Computed values

Within hybrid DFT (HSE06), a (001) slab of Ti$_{3}$Rh$_{2}$Pt$_{2}$ (space group C2/m) (18.8 Å film) (remark: doubtful: it includes the strain energy of another functional's geometry) is found to have a surface energy of 2.07 J/m2.